DFT results

bare Cu2O(111), Si atom (in Cl2HSi; bonded to H and 2 Cl, and to O of the surface) of reacted SiHCl3 (split into Cl2HSi (on Cu and O) and Cl (on Cu)), coverage 0.81 per nm²
functional: r2SCAN+rVV10
remark: another termination may be more stable; the surface is metastable, as it has a lower form; includes a rearrangement of the slab; other products may be lower
Si-H bond distance: 1.46 Å
min. Si-Cl bond distance: 2.02 Å
longest Si–Cl bond length: 2.14 Å
adsorbate–surface Si–O bond length: 1.62 Å
height z (z = 0 at the top heavy atom of the adsorbate-free surface): 1.5 Å

clean TiN(100) slab, Si atom (in SiH2; bonded to 2 H, and to N of the surface) of the adsorbed product of the step SiH3* → SiH2* + H* (earlier: SiH3(NiPr2) dissociates at its bond to NiPr2), at a coverage of 0.86/nm²
functional: r2SCAN+rVV10
remark: the product may have lower forms
Si-H bond distance: 1.59 Å
adsorbate–surface Si–N bond length: 1.81 Å
height z (z = 0 at the top heavy atom of the adsorbate-free surface): 1.8 Å

unfunctionalized (10-10) face of ZnO in the wurtzite structure, Si atom (in H2ISi; bonded to 2 H and I, and to O of the surface) of reacted SiH2I2 (split into H2ISi (on O and Zn) and I (on Zn)), at a coverage of 0.75/nm²
functional: r2SCAN+rVV10
remark: other products may be lower
Si-H bond distance: 1.47 Å
Si-I bond distance: 2.59 Å
adsorbate–surface Si–O bond length: 1.61 Å
height z (z = 0 at the top heavy atom of the adsorbate-free surface): 1.8 Å